Compound, Space group, System, Theory, Cauchy shear stress at 1.4% shear strain [GPa], Cauchy shear stress at 3.5% shear strain [GPa], Cauchy shear stress at 7% shear strain [GPa], Cauchy shear stress at 10.5% shear strain [GPa], Cauchy shear stress at 14% shear strain [GPa], Cauchy shear stress at 17.5% shear strain [GPa]
Ge, Fd-3m, "ordered alloy with Be on 1 of 16 Ge sites, neutral Ge15Be cell of symmetry F-43m, in shear on (111) along [11-2], other stresses relaxed", RPBE, 0.41, 0.98, 1.78, 2.55, 3.27, 3.94